Computed values

According to r²SCAN, an interstitial N2 molecule in amorphous In-Ga oxide (In:Ga = 1:5) (at a site beside a void where it rests at charge 0 as an N2 molecule, with N bonded to no metal, and N bonded to no metal, Fermi level at the conduction band minimum, against N2 gas) (remark: a learned potential made the glass; not checked against measurements; without dispersion; one site in one model) has an energy required to form the defect in charge state 0 of 0.45 eV.
According to BEEF-vdW on rescaled rev-vdW-DF2 geometries, Ir(111) with subsurface interstitial H (hydrogen overlayer of 15.5 atoms/nm² (9 per cell), most loosely bound atom at its most stable interstitial site within a depth of 2.15 Å, others left adsorbed) (remark: the same calculation in rev-vdW-DF2 missed its lab check on pure metals) has an energy with respect to surface-adsorbed H of 1.01 eV.
At the B2GP-PLYP-D3(BJ)//ωB97X-D3(BJ) level, the dissociative (e,2e) ionization of gas-phase Mo(NH2)3 to NH2⁺ and neutral Mo(NH2)2 (remark: not checked against measurements) shows a thermochemical reaction threshold ΔE(0 K) of 14.69 eV.
According to r²SCAN, a germanium–oxygen divacancy (VGe–VO) in rutile germanium oxide [No. 136] (lowest-energy configuration for each charge state) (remark: the supercell may bias an open shell's anisotropy; not checked against measurements) has a lowest principal elastic dipole moment at charge -1 and EF = Ev (positive sign: defect expands the lattice) of -2.0 eV, a middle principal elastic dipole moment at charge -1, Fermi level at VBM (sign convention: positive expands the crystal) of 3.6 eV and a largest eigenvalue of the defect force-dipole tensor at charge -1, with the Fermi level at the valence band edge (positive when the defect expands the lattice) of 13.2 eV.
At the r²SCAN+rVV10 level, a cluster of 5 W atoms on bare CoSi2(111) ending in Si-Co-Si (lowest-energy flat-lying configuration) shows a closest W···W contact within the cluster of 2.45 angstrom, a shortest bond length to surface Si of 2.46 angstrom, a Σq_Bader over the cluster atoms of 1.34 e, a net spin magnetization of the cluster by Hirshfeld partitioning of 0.0 μ_B and an E_adh, frozen free-cluster reference (positive = bound) of 19.98 eV.
According to ωB97M-V//ωB97X-D3(BJ), the gas-phase dissociative electron attachment e⁻ + TiClBr3 → TiBr3 + Cl⁻ (remark: not checked against measurements; unsure, as CCSD(T) disagrees) has a thermochemical reaction threshold ΔE(0 K) of 0.01 eV.
According to scalar-relativistic ωB97M-V, an isolated Si⁰–Zn⁰ atom pair (lowest state found, referenced to the free atoms) (remark: not checked against measurements) has a V(r = 1.8 Å) of 1.412 eV, a V(r = 2 Å) of -0.052 eV and a V(r = 2.2 Å) of -0.591 eV.
At the PBEsol level, interstitial Zr (Zr_i) in Zr4Al3 [No. 191] (remark: not checked against measurements; its lowest form is Zr on Al's site plus Al interstitial) shows an E_f,eff (300 °C, stoichiometric composition) of 4.66 eV and a binding energy for Zr on Al's site and Al interstitial (positive = bound) of 0.83 eV.
At the r²SCAN+rVV10//rev-vdW-DF2 level, C2H4 adsorbed on the Al/Sc-terminated Al3Sc(111) surface (remark: the same calculation in rev-vdW-DF2 missed its lab check on binding energies) shows an adsorption free energy in the harmonic approximation at 200 °C and 10 Pa of 0.06 eV, an adsorption free energy in the harmonic approximation at 300 °C and 10 Pa of 0.32 eV and an adsorption free energy in the harmonic approximation at 400 °C and 10 Pa of 0.56 eV.
At the scalar-relativistic r²SCAN level, an isolated Nb⁰–Tc⁰ atom pair (lowest state found, referenced to the free atoms) (remark: not checked against measurements; r2SCAN's free Tc atom has a configuration that isn't the lowest in CCSD(T)) shows a V(r = 1 Å) of 176.3 eV, a V(r = 1.1 Å) of 102.8 eV, a V(r = 1.2 Å) of 58.79 eV, a V(r = 1.3 Å) of 32.02 eV, a V(r = 1.4 Å) of 15.70 eV and a V(r = 1.5 Å) of 5.927 eV.
According to PBEsol, an anatase TiO2/ZrO2 (001) superlattice (3 and 1 cation planes in turn, stress-free, space group C2, the ideal anatase cell's axes a ≤ b) (remark: not checked against measurements) has a cell length a of 3.835 angstrom, a lattice parameter b of 3.835 angstrom, a c-axis lattice constant of 9.826 angstrom, a formula unit volume Vfu of 36.12 Å³ and a maximum angular distortion of the unit cell from 90° of 0.1 deg.
According to r²SCAN-D4//ωB97X-D3(BJ), the gas-phase dissociative ionization e⁻ + SiCl2(OMe) → SiCl2⁺ + OCH3 + 2 e⁻ (remark: not checked against measurements) has a thermochemical reaction threshold ΔE(0 K) of 12.44 eV.
According to r²SCAN, Bi replacing W at the coherent twin interface with (112) twin plane in wolfram (W) [No. 229] has a Bader charge on Bi at the site closest to the fault plane of -0.24 e, a nearest-neighbor distance of Bi on the site nearest the fault plane of 2.834 angstrom, a Bader charge of Bi far from the fault of -0.24 e, a shortest bond length of Bi in the bulk-like region away from the fault of 2.825 angstrom and a V_rel (far from the fault) of 6.3 Å³.
According to r²SCAN+rVV10//rev-vdW-DF2, SiH2I2 on the silicon-terminated PtSi(011) surface, Miller index referred to axes b < a < c (remark: the same calculation in rev-vdW-DF2 missed its lab check) has a binding energy to the surface (negative if bound) of -0.65 eV and an E_form (ref. HI(g), SiH4(g), H2(g)) of -2.05 eV.
According to r²SCAN, an O atom (bonded to 2 Ga and 1 Zn at 1.82 to 1.97 Å) in a-InGaZnO4 (low density, 5.24 g/cc) (defect-free, melt-quenched sample 2) (remark: such values missed their lab check; a learned potential made the glass) has a ¹⁷O C_Q of 4.34 MHz and an electric field gradient asymmetry parameter of 0.76.
At the RPBE at r²SCAN's lattice level, an O–Si defect pair (ON–SiN) in beta-trisilicon tetranitride [No. 176] (C1-symmetric defect with net charge -1) shows a smallest bond length r(O–Si) at the defect centre of 1.611 angstrom.
According to ωB97M-V//ωB97X-D3(BJ), gaseous SnH2(PH3) (name: dihydrido(phosphine)tin) has a Sn 5p contribution to the orbital from which the electron is removed in vertical ionisation of 55 %, a Sn 5s contribution to the orbital from which the electron is removed in vertical ionisation of 24 %, a H 1s contribution to the orbital from which the electron is removed in vertical ionisation of 18 % and a r_rms of the orbital vacated on vertical ionisation of 1.8 angstrom.
At the rev-vdW-DF2 level, Al(C2H5)Br2* → Al(C2H5)Br* + Br* on the Al-terminated Al3Ti(110) surface (remark: this method puts whole depositions too far uphill) shows a reaction energy at infinite separation of the adsorbed species of 0.13 eV.
At the rev-vdW-DF2 level, the band of the bend of OH bonded to two Hf (the 2nd highest in wavenumber of 5 such; 2 modes per cell) on amorphous HfO2 with 6.7 OH/nm² (cell area 1.2 nm²) (remark: such values missed their lab check in r2SCAN+rVV10; one small patch, and a learned potential made the glass) shows a mean harmonic wavenumber weighted by IR intensity of 938 cm⁻¹.
At the r²SCAN-D4//ωB97X-D3(BJ) level, gaseous IrMeF3 (name: trifluoro(methyl)iridium) (remark: not checked against measurements) shows an anion VDE of 3.70 eV.
According to binary-encounter-Bethe (BEB) theory on Hartree-Fock orbitals with an ωB97M-V threshold, gaseous RuBr2(CO)3 (name: dibromotricarbonylruthenium) (remark: not checked against measurements; Hartree-Fock's electronic state may differ from DFT's) has a maximum total EI cross section of 19.4 Å² and an electron impact energy at maximum σ_ion of 77 eV.
According to PBEsol, the Σ25(534)[11-2] symmetric tilt GB in bcc Mo (remark: the same calculation in r2SCAN missed its lab check) has a GB energy of 1.875 J/m^2.
According to PBE0-D3(BJ) on r²SCAN+rVV10 geometries, the reaction Si-CH3 + H2S → Si-SH + CH4 of one molecule with one Si-CH3 bond in organosilica glass (SiCOH) with Si:CH3 = 3:2 (model composition Si27C18O45H54) (scissile bond of 1.84 Å chosen to give a low-energy transition structure, attacked Si center bearing 3 O and 1 C, departing C bearing 3 H and 1 Si, angled 109°, 112° and 112° from that bond) (remark: barely checked against measurements; the glass is a bond-switching model; probably about 0.2 eV too low, to judge by coupled cluster on molecules) has a saddle-point energy (isolated molecule + pristine glass taken as zero) of 2.06 eV and an E_act with respect to the molecule's most favorable state next to the bond of 2.33 eV.
At the DD-PBE0 on HSE06 geometries level, a Ge–vacancy defect pair (GeGa–VGa) in gallium mononitride (GaN) (charge +1, spin 3/2, about C1 symmetry, nucleus: Ga with 4 N at 1.93 to 1.94 Å, 1.94 Å from the atom with the most spin) (remark: the ground state is unsure) shows a CQ(⁶⁹Ga) of 10.4 MHz and a Voronoi spin population of the atom of -0.002 electrons.